Computed values

[r2SCAN meta-GGA] Mg11Ba [I41/amd, #141], (112) slab: work function = 3.48 eV